Calculations on Ba2Ag2ZnO2S2 (I4/mmm) with LDA+U yield a computed band gap of 0.92 eV.